First-principles data

crystal, space group, case, method, remark, result
GaIn3O6, "R3, rhombohedral", -, r2SCAN+rVV10, -, heat of formation -1.94 eV atom⁻¹
Zn3VNb2Ti6, "Cmmm, orthorhombic", "(001) biaxial strain, ε = -1.2%", DFT-PBEsol, -, density of states within about 0.4 eV of the Fermi energy 1.248 states/eV per atom; strain-induced change in total energy 2.004 meV/atom; ⟨σ∥⟩ (tension positive) -1.943 GPa
ZrS3, P21/m, -3% uniaxial strain along [010], r2SCAN+D3(BJ), -, "strain-induced change in total energy 9.215 meV/atom; uniaxial stress (+ tensile, − compressive) -4.819 GPa"
LiTi2Sb3, "P-4m2, tetragonal", -, PET-OMAD-S (machine-learned potential), -, elastic modulus C44 41.35 GPa; Poisson's ratio (Hill) 0.269; polycrystalline longitudinal sound velocity 4.653 km s⁻¹; aggregate shear-wave velocity VS 2.616 km s⁻¹; Debye temperature (elastic) 321.2 K
NiZr2La, "P4/mmm, tetragonal", -, DFT-HSE06, -, heat of formation 0.03 eV atom⁻¹
Mg2SeTe, I-42d, +1.2% biaxial strain in the (001) plane, DFT-PBEsol, -, calculated Eg (direct) 2.186 eV
Ga2NiRh3, "P-3m1, trigonal", -, rMS-RPBEl, -, density of states within about 0.2 eV of the Fermi energy 0.500 states/eV per atom; near-EF spin polarization -46.62 %; largest local magnetic moment (spin contribution) 1.016 μ_B
HgSbAs, P3m1, -, PET-OMAD-S (machine-learned potential), -, heat of formation 0.03 eV atom⁻¹
Al3W8C, "P422, tetragonal", -, DFT-PBEsol, -, aggregate shear-wave velocity VS 2.680 km s⁻¹; Debye temperature (elastic) 368.7 K
GaVO4, Cmcm, -, DFT (LDA), -, aggregate shear-wave velocity VS 3.649 km s⁻¹; Debye temperature (elastic) 540.8 K
ZnPb3SSe3, "Amm2, orthorhombic", -, MS1, -, directionally averaged hole effective mass (harmonic mean) 0.456 m_e
CdHg2Zn2S5, I-4m2, -, MACE-MPA-0 (machine-learned potential), -, elastic modulus C44 28.55 GPa; Poisson's ratio (Hill) 0.342; polycrystalline longitudinal sound velocity 3.867 km s⁻¹; aggregate shear-wave velocity VS 1.897 km s⁻¹; Debye temperature (elastic) 220.0 K
VRb2Cl3F, "Immm, orthorhombic", uniaxially strained by +1.6% along [001], DFT-r2SCAN, not the ground state, total magnetic moment per atom 0.43 μB/atom
HgZn2Te3, C2, -, PET-OMat-S (machine-learned potential), -, "frequency of the lowest Γ-point optical mode (negative values denote imaginary frequencies) 31.08 cm^-1; κl,avg (300 K) 0.742 W/(m K); mean κ_lat of the monoisotopic crystal at T = 300 K 0.745 W/(m K)"
V5Pd, Cmmm, -, MEAM (force field), doubtful: it relaxed to a cell whose proportions differ from the given one's by over 8%; without LO-TO splitting, maximum zone-center phonon frequency (no LO-TO splitting) 285 cm^-1
Ag2Ba2S2Se, "C2/m, monoclinic", "(001) biaxial strain, ε = +3%", DFT-HSE06, -, calculated Eg (direct) 2.031 eV; strain-induced change in total energy 12.97 meV/atom; ⟨σ∥⟩ (tension positive) 2.275 GPa